gas-phase reaction HfCp(NMe2)3 + HF → HfF(NMe2)3 + CpH by ωB97M(2)//PBE0-D3(BJ) (remark: not checked against measurements; the barrier from the reactants' complex may be much higher) => activation enthalpy at 298 K (one step, from separated reactants) 42.5 kJ/mol
the gas-phase ligand exchange BCl3 + SiH4 → BHCl2 + SiH3Cl by PW6B95-D3(BJ)//ωB97X-D3(BJ) (remark: not checked against measurements) => activation enthalpy at 298 K (from separated reactants, singlet path) 90.7 kJ/mol
gas-phase ligand exchange MoH2Cp2 + AlCl3 → MoHCp2Cl + AlHCl2 by r²SCAN-D4//ωB97X-D3(BJ) (remark: not checked against measurements; the saddle lies below the separated products) => activation enthalpy at 298 K (from separated reactants, singlet path) 22.4 kJ/mol
gas-phase reaction MoO2Br2 + cyclo[NHSiH2NHSiH2] → MoO(cyclo[NSiH2NHSiH2])(OH)Br2, second reactant: a molecular model of a silazane ring of two Si; surface modeled: silicon nitride by r²SCAN-D4//ωB97X-D3(BJ) (remark: not checked against measurements; a structure keeps a stray imaginary mode) => activation enthalpy at 298 K (from separated reactants, singlet path) 83.9 kJ/mol